First-principles data

monoclinic Cu2GeTe3 [Cm], substitutional boron on the germanium site, 1 in 5; PET-OMAD-S (machine-learned potential); substitution energy: 0.93 eV
hexagonal VAu3 [P63/mmc]; r²SCAN (remark: not the ground state); lattice constant a: 5.782 Å; lattice constant c: 4.723 Å; density: 15.59 g/cm³; mean distance to the nearest neighbour: 2.858 Å; shortest distance between two atoms: 2.851 Å